DFT results

With r²SCAN, we obtain for an In atom (bonded to 5 O; to 6 O without the defect; 3.00 Å from the defect) at an O vacancy with one H 2.8 Å away (charge -1; as H on metal; the missing O was bonded to 3 In; the metals nearest to the vacant site are In at 1.4 Å, Zn at 2.0 Å, Zn at 2.4 Å, In at 2.5 Å and Zn at 3.2 Å) in amorphous In-Zn mixed oxide with a molar In-to-Zn ratio of 2:1 (remark: not checked against measurements; a learned potential made the glass; the structure isn't a minimum in HSE06; it may ionize in a larger cell; metals trap two of the electrons, and in HSE06 such forms are almost never as stable as charge +1; without the cell's charged background, about 0.2 eV higher per unit of positive charge; with the core hole its sign may differ) an initial-state contribution to the In 1s binding energy shift from the average over In atoms in the defect-free film of -0.21 eV and an In 1s binding energy shift without final-state effects, relative to the same atom in the absence of the defect of 0.01 eV.
With r²SCAN, we obtain for an In atom (bonded to 5 O and 1 H; to 5 O without the defect; 1.95 Å from the defect) at interstitial H (charge -1; as H on metal; nearest metals Ga at 1.7 Å, In at 1.9 Å, In at 2.4 Å, Ga at 2.9 Å and Ga at 3.4 Å) in amorphous In-Ga mixed oxide with a molar In-to-Ga ratio of 1:2 (remark: not checked against measurements; a learned potential made the glass; usually not the lowest form at this charge; without the cell's charged background, about 0.2 eV higher per unit of positive charge; with the core hole its sign may differ) an initial-state contribution to the In 1s binding energy shift from the average over In atoms in the defect-free film of -0.26 eV and an In 1s binding energy shift without final-state effects, relative to the same atom in the absence of the defect of -0.39 eV.
Calculations on an In atom (bonded to 6 O; 3.45 Å from the defect) at an O vacancy with one H 2.6 Å away (charge -1; as H on metal; the missing O was bonded to 3 In; the metals nearest to the vacant site are In at 1.5 Å, In at 2.0 Å, In at 2.3 Å, Ga at 3.1 Å and Zn at 3.2 Å) in amorphous In-Ga-Zn-O (In:Ga:Zn = 2:3:1) with r²SCAN (remark: not checked against measurements; a learned potential made the glass; metals trap two of the electrons, and in HSE06 such forms are almost never as stable as charge +1; without the cell's charged background, about 0.2 eV higher per unit of positive charge; with the core hole its sign may differ) yield an initial-state contribution to the In 1s binding energy shift from the average over In atoms in the defect-free film of 0.11 eV and an In 1s binding energy shift without final-state effects, relative to the same atom in the absence of the defect of 0.06 eV.
Calculations on an In atom (bonded to 6 O; 3.62 Å from the defect) at an O vacancy holding two H (charge 0; as two H on metals; the missing O was bonded to 1 In and 2 Ga; nearest metals Ga at 2.0 Å, Ga at 2.1 Å, In at 2.4 Å, In at 2.9 Å and Ga at 3.6 Å) in amorphous In-Ga oxide (In:Ga = 2:1) with r²SCAN (remark: not checked against measurements; a learned potential made the glass; with the core hole its sign may differ) yield an initial-state contribution to the In 1s binding energy shift from the average over In atoms in the defect-free film of 0.50 eV and an In 1s binding energy shift without final-state effects, relative to the same atom in the absence of the defect of -0.09 eV.
With r²SCAN, we obtain for an In atom (bonded to 6 O; 3.95 Å from the defect) at an O vacancy holding one H (charge +1; as H on metal; the missing O was bonded to 4 In; nearest metals In at 2.0 Å, In at 2.3 Å, In at 2.4 Å, In at 2.8 Å and In at 4.0 Å) in In<sub>2</sub>O<sub>3</sub> in the amorphous state (remark: not checked against measurements; a learned potential made the glass; without the cell's charged background, about 0.2 eV higher per unit of positive charge; with the core hole its sign may differ) an initial-state contribution to the In 1s binding energy shift from the average over In atoms in the defect-free film of -0.41 eV and an In 1s binding energy shift without final-state effects, relative to the same atom in the absence of the defect of 0.16 eV.
Calculations on an In atom (bonded to 6 O; 3.17 Å from the defect) at interstitial H (charge -1; as a hydroxyl; nearest metals Ga at 2.5 Å, In at 2.7 Å, In at 2.9 Å, In at 2.9 Å and In at 2.9 Å) in amorphous In-Ga-Zn-O (In:Ga:Zn = 10:1:1) with r²SCAN (remark: not checked against measurements; a learned potential made the glass; metals trap two of the electrons, and in HSE06 such forms are almost never as stable as charge +1; without the cell's charged background, about 0.2 eV higher per unit of positive charge; with the core hole its sign may differ) yield an initial-state contribution to the In 1s binding energy shift from the average over In atoms in the defect-free film of 0.06 eV and an In 1s binding energy shift without final-state effects, relative to the same atom in the absence of the defect of 0.22 eV.
Calculations on an In atom (with a share of the trapped electrons; neighbours O at 2.07, 2.20, 2.30 and 2.44 Å; nearest metal In at 2.90 Å; 1.64 Å from the defect) at an O vacancy with one H 2.5 Å away (charge -1; as H on metal; the missing O was bonded to 3 In and 1 Zn; the metals nearest to the vacant site are In at 1.6 Å, In at 1.8 Å, Zn at 2.7 Å, In at 2.7 Å and In at 3.3 Å) in amorphous In-Ga-Zn-O (In:Ga:Zn = 5:1:3) with r²SCAN (remark: not checked against measurements; a learned potential made the glass; metals trap two of the electrons, and in HSE06 such forms are almost never as stable as charge +1; without the cell's charged background, about 0.2 eV higher per unit of positive charge; with the core hole its sign may differ) yield an initial-state contribution to the In 1s binding energy shift from the average over In atoms in the defect-free film of 0.46 eV and an In 1s binding energy shift without final-state effects, relative to the same atom in the absence of the defect of 0.21 eV.